Calculated properties

formula & symmetry & system & method & remark & result \\
\hline
pseudomorphic Al/Pd(100) & - & - & r2SCAN+rVV10 & - & lattice mismatch strain with respect to the film's own fcc (100) (positive for a film in tension) -2.5 % \\
O atom elimination from RuO$_{2}$Br$_{2}$ upon gas-phase electron capture to leave the RuOBr$_{2}$⁻ anion & - & - & PBE0-D3(BJ)//ωB97X-D3(BJ) & not checked against measurements & 0 K thermochemical threshold energy 0.73 eV \\
HfO$_{2}$(001) (monoclinic, clean surface) & - & ordered monolayer of the carboxylic acid C5H10O2 (R-COOH → RCOO* + H*, R = butyl, H* on a surface anion), coverage 2.53 molecules nm⁻², 2 per surface cell & rev-vdW-DF2 & this kind of calculation missed its lab check; includes a rearrangement of the surface & SAM thickness (uncoated surface's top atom to molecules' top atom, H atoms excluded) 4.2 Å \\
CHCCCH adsorbed on Ru(10-15) & - & - & rev-vdW-DF2 & - & minimum adsorbate–surface C–Ru distance 2.07 Å; max. C-H bond length (adsorbate) 1.11 Å; maximum C–C bond distance in the adsorbate 1.43 Å \\
As–Ag pair (neutral atoms, isolated) & - & lowest electronic state found, unrestricted calculation & scalar-relativistic Hartree-Fock & unlike r2SCAN's & number of unpaired electrons (n$_{α}$ − n$_{β}$) at r = 0.3 Å 2 \\
AlN & - & B$_{\mathrm{i}}$ & r2SCAN with HSE06 band edges & a lower state may be missing; a charge may not be stable; an unsure finite-size correction; the host's gap may be too narrow & (3-/2-) level relative to the valence band maximum 5.44 eV; (3-/2-) level's depth below the conduction band minimum 0.15 eV \\
wurtzite AlN with Be on 6.25% of the cation sites and compensating vacancies on 2.08% of the N sites & - & stress-free, one quasi-random Al45Be3N47 cell & LDA & the same calculation in HSE06 missed its lab check & computed VBM–CBM gap (counting any defect levels) 1.87 eV \\
V2AlC MAX phase & P63/mmc & (10-11) top surface, current along [-12-10], single crystal with fully diffuse surfaces & r2SCAN + a Boltzmann size-effect model & not checked against measurements; its bulk resistivity comes from a calculation that missed its lab check & electrical resistivity as a 5 nm thin film at 295 K 22.5 micro-ohm cm; electrical resistivity as a 10 nm thin film at 295 K 18.4 micro-ohm cm; electrical resistivity as a 20 nm thin film at 295 K 16.1 micro-ohm cm \\
4H-SiC & - & V$_{\mathrm{C}}$–F$_{\mathrm{C}}$ center, 4H polytype, charge +2, spin 1/2, on the quasi-cubic site of C and the quasi-cubic site of C, about C1 symmetry, nucleus: Si with 4 C at 1.88 to 1.89 Å, 6.26 Å from the atom with the most spin & HSE06 & the isotropic part lacks core polarization & eigenvalue of A(²⁹Si) closest to zero -13.2 MHz; median-magnitude eigenvalue of A(²⁹Si) -13.3 MHz; largest-magnitude principal component of A(²⁹Si) -20.2 MHz \\
a-InGaZnO$_{4}$ & - & Zn atom (neighbours O at 1.87, 1.99, 1.99 and 2.07 Å; nearest metal Ga at 2.93 Å; 2.57 Å from the defect) at interstitial H (charge 0; as H on metal; nearest metals Zn at 2.0 Å, Ga at 2.5 Å, Zn at 2.6 Å, Ga at 2.8 Å and Ga at 3.2 Å) & r2SCAN & a learned potential made the glass; the structure isn't a minimum in HSE06; the isotropic part lacks core polarization; this form is never the stable one in HSE06 & A$_{iso}$(⁶⁷Zn) -10.8 MHz; smallest-magnitude principal value of the ⁶⁷Zn hyperfine tensor -10.4 MHz; zinc-67 principal hyperfine parameter A of intermediate magnitude -10.7 MHz; zinc-67 principal hyperfine parameter A of largest magnitude -11.3 MHz \\
diamond (C) & - & Be$_{\mathrm{C}}$ & r2SCAN with HSE06 band edges & the host's gap may be too narrow & (0/+) level relative to the valence band maximum 0.65 eV; (0/+) level's depth below the conduction band minimum 4.64 eV; (-/0) level relative to the valence band maximum 1.20 eV; (-/0) level's depth below the conduction band minimum 4.10 eV \\
CHCHCHCHCO adsorbed on Co(0001) & - & - & rev-vdW-DF2 & - & minimum adsorbate–surface C–Co distance 1.87 Å; minimum adsorbate–surface O–Co distance 2.11 Å; intra-adsorbate C–H bond length 1.14 Å; maximum C–C bond distance in the adsorbate 1.46 Å; intra-adsorbate C–O bond length 1.32 Å \\
a-TiO$_{2}$ slab with 4.1 surface OH per nm² & - & reaction MoCl5 → MoCl4* + Cl* at a full inhibitor layer of bis(dimethylamino)dimethylsilane (bound by SiMe2(NMe2)2 + H* → SiC4H12N* + C2H7N; 2.0 per nm²), less one molecule per cell,, in-plane cell area 1.46 nm², pressure of the gas 10 Pa & transition-state theory on rev-vdW-DF2//r2SCAN+rVV10 & not checked against measurements; a product has no bond to the surface, and might desorb; from a constrained structure, not a true saddle; one patch of a glass that a learned potential made; the product can fall back, so it assumes a further step that takes 1 s; with estimated vibrations & log10 of the net turnover frequency in s⁻¹ at 250 °C, neglecting competing reactions 0.0; log10 of the net turnover frequency in s⁻¹ at 400 °C, neglecting competing reactions -3.1; log10 of the net turnover frequency in s⁻¹ at 550 °C, neglecting competing reactions -5.1 \\
amorphous In-Ga oxide (In:Ga = 1:1) & - & O atom (of those within 4 Å) whose 1s level changes most at an O vacancy holding one H (charge +1) & r2SCAN ΔSCF & not checked against measurements; a learned potential made the glass; without the cell's charged background, about 0.2 eV higher per unit of positive charge; some sites include a lasting rearrangement of the glass & site-averaged O 1s CLS (12 sites, site BE minus mean O BE in the defect-free film) 0.04 eV; ΔBE(O 1s) relative to the O mean in the defect-free film (min of 12 sites) -0.32 eV; highest of 12 site-resolved oxygen 1s binding-energy shifts, with the oxygen mean in the defect-free film taken as zero 0.57 eV \\
Al$_{3}$Ta & I4/mmm & Ta$_{\mathrm{i}}$, Strukturbericht D0_22 & r2SCAN & not checked against measurements; its lowest form is Ta on Al's site plus Al interstitial & effective defect formation energy in the stoichiometric compound at 300 °C 5.46 eV; E$_{b}$ (Ta on Al's site and Al interstitial, isolated defects minus complex) 0.07 eV \\
clean (100) surface of TiN & - & C atom (bonded to F and 2 C; one of 2 alike) of intact adsorbed hexafluorobutadiene, adsorbate coverage of 0.86 per nm² & r2SCAN ΔSCF on r2SCAN+rVV10 geometries & its lab check passed, but had no case like this; partly dissociated, with a bond stretched by over 18%; at best metastable, as a reacted form is lower & C 1s XPS peak position on a Fermi-referenced binding-energy scale calibrated with one measured line 286.52 eV \\
V–Cd pair (neutral atoms, isolated) & - & energies in the center-of-mass system, classical scattering by the repulsive branch of the lowest state identified & scalar-relativistic CCSD(T) & not checked against measurements & transport cross section at 100 eV 4.31 Å²; transport cross section at 300 eV 2.59 Å²; transport cross section at 1000 eV 1.40 Å²; transport cross section at 3000 eV 0.731 Å² \\
Ir & Fm$\bar{3}$m & substitutional Al-Al pair on Ir sites, supercell, N$_{sites}$ = 108 & r2SCAN & - & Al–Al distance in the lowest-energy configuration found 4.72 Å \\
WS$_{2}$/MoS$_{2}$/WS$_{2}$ trilayer with AbA BcB AbA stacking (bottom to top) & - & stacking listed bottom to top, anions in uppercase, layers strained to a common in-plane lattice constant & r2SCAN+rVV10 & not checked against measurements & valence-band maximum (VBM) at Γ vs. vacuum above the slab -5.461 eV; VBM weight on layer 1 from the bottom 24 %; VBM weight on layer 2 from the bottom 53 %; VBM weight on layer 3 from the bottom 24 %; CBM energy at the K point referenced to the top-surface vacuum level -4.316 eV; layer 1 character of the conduction-band minimum (bottom layer = 1) 0.00 % \\
α-quartz SiO2 & P3221 & F on O's site next to Ge on Si's site, charge +1, atom: Ge with 3 O at 1.69 to 1.70 Å and 1 F at 1.95 Å, part of the defect & r2SCAN ΔSCF & such values missed their lab check & Ge 2p core-level binding energy shift relative to substitutional Ge on the Si site in charge state 0 2.09 eV; initial-state contribution to the Ge 2p core-level shift relative to substitutional Ge on the Si site in charge state 0 2.13 eV; core-hole screening contribution to the Ge 2p binding-energy shift with respect to substitutional Ge_Si with charge 0 -0.04 eV \\
gas-phase dissociation HfF4(py) → HfF3(py) + F & - & py: pyridine & ωB97M-V//ωB97X-D3(BJ) & not checked against measurements & bond strength (BDE, 0 K) 6.67 eV \\
SiHI$_{2}$ on Si-terminated C54-TiSi$_{2}$(111) & - & - & rev-vdW-DF2 & - & sum of net atomic Bader charges over the adsorbate -0.40 e; work function shift on adsorption at 1 adsorbate per 1.36 nm² 0.33 eV; largest harmonic frequency of the adsorbed species 2076 cm⁻¹ \\
the gas-phase dissociative ionization e⁻ + TeMe2 → TeMe + CH3⁺ + 2 e⁻ & - & - & PBE0-D3(BJ)//ωB97X-D3(BJ) & not checked against measurements & 0 K thermochemical threshold energy 12.19 eV \\
gas-phase reaction GaCl2(OSiMe3) → GaCl2 + OSiMe3 & - & - & PBE0-D3(BJ) & - & d(Ga-O) to the leaving ligand in the reactant 1.738 Å; total Wiberg-Mayer bond index to the leaving ligand 0.88; relaxed force constant of the dissociating bond 431 N/m; Σq_Bader over the atoms of the leaving ligand, reactant state -0.60 e; ΔE$_{elec}$ for dissociation into unrelaxed fragments 426 kJ/mol \\
Al(acac)I2 adspecies on the (110) surface of Al/Ir-terminated IrAl & - & acac: acetylacetonate & RPBE//rev-vdW-DF2 & the same calculation in rev-vdW-DF2 missed its lab check; some starts fell apart, so it may be short-lived & adsorption energy E$_{ads}$ (negative = bound) -0.01 eV; formation energy referenced to solid Al and gas-phase CH$_{4}$, H$_{2}$O, HI and H$_{2}$ 2.51 eV \\
reaction [Mn(H$_{2}$O)$_{6}$]²⁺ + C$_{6}$H$_{5}$N$_{3}$ ⇌ [Mn(C$_{6}$H$_{5}$N$_{3}$)(H$_{2}$O)$_{5}$]²⁺ + H$_{2}$O in aqueous solution & - & ligand, in any protonation state: benzotriazole & PBE0-D3(BJ)/SMD//B3LYP-D4 with 12 explicit outer waters & the same calculation in ωB97M-V/SMD missed its lab check; the method's mean absolute error on like measurements is 2.2 log units & log10 of the association constant at 25 °C 0.5 \\
H diffusion toward the bulk at the Cu(111) surface & - & weakest-bound H_ads of 8 per cell (15.8 atoms nm⁻²), starting in the first 2.15 Å below the surface and ending 2.15–4.3 Å below it, both at minimum-energy sites, coadsorbates staying on the surface & rev-vdW-DF2 & not checked against measurements; metastable, as a structure with another adatom moved lies lower; the saddle leads to a state with another adatom moved & overall energy barrier without zero-point correction 0.19 eV; ZPE(TS) − ZPE(IS) 0.02 eV; rate prefactor ν at 300 °C 7.9e+12 s⁻¹ \\
Y_Se in free-standing monolayer 2H-MoSe$_{2}$ & - & - & HSE06 & such sites, shapes and spins missed their lab check & total magnetic moment (spin only) in charge state +1 2 Bohr magnetons; distance from Y to the nearest Mo atom, charge state q = +1 2.97 Å; Bader charge on Y (q = +1) 1.66 e; total magnetic moment (spin only) in charge state 0 1 Bohr magnetons; distance from Y to the nearest Mo atom, charge state q = 0 2.85 Å; Bader charge on Y (q = 0) 1.58 e \\
Rh & Fm-3m & Br migration by the interstitial mechanism & RPBE on rescaled r2SCAN geometries & not checked against measurements; the small cell strains the interstitial, raising its energy; the small cell strains the saddle, raising its energy & E$_{m}$ (3D diffusion, without ZPE) 1.22 eV; 3D diffusion barrier with r2SCAN zero-point correction 1.21 eV \\
polar orthorhombic (Pca21) ZrO2 with Ge on 6.25% of the cation sites & - & (111) film at -2% biaxial strain, one quasi-random Zr30Ge2O64 cell, uniform polarization reversal through the tetragonal structure & r2SCAN+rVV10 & - & volume per cation at the transition state 33.40 Å^3; computed VBM–CBM gap (at the transition state) 4.43 eV \\
Sn on B's site beside an adatom of H in free-standing monolayer h-BN & - & - & rev-vdW-DF2 & the conduction band edge is a weakly bound state; such values missed their lab check & (-/0) level's depth below the conduction band minimum 0.32 eV \\
Cl⁻ + Fe(CO)$_{4}$⁺ ion-pair channel of gas-phase FeCl(CO)$_{4}$ under electron impact & - & - & ωB97M-V//ωB97X-D3(BJ) & not checked against measurements; a ground state's spin is unsure & 0 K thermochemical threshold energy 6.61 eV \\